First-principles data

Task: estimate the r²SCAN+rVV10 result for the reaction Zn-O + H2O → Zn-OH + H-O of one molecule with one Zn-O bond in InGaZnO4 with an amorphous structure (at one 1.99 Å bond picked for a low product, with the attacked Zn bonded to 4 O, and the leaving O to 1 Ga, 1 Zn and 1 In at angles of 100° and 116° to the bond, before the molecule comes) (remark: a learned potential made the glass).
Answer: Bader charge of the attacked Zn 1.28 e and Bader charge of the leaving O -1.27 e

Task: estimate the r²SCAN+rVV10 result for the reaction Zn-O + H2O → Zn-OH + H-O of one molecule with one Zn-O bond in Zn2SiO4 with an amorphous structure (at one 1.93 Å bond picked for a low transition state, with the attacked Zn bonded to 4 O, and the leaving O to 1 Si and 2 Zn at angles of 107° and 117° to the bond, before the molecule comes) (remark: a learned potential made the glass).
Answer: Bader charge of the attacked Zn 1.31 e and Bader charge of the leaving O -1.47 e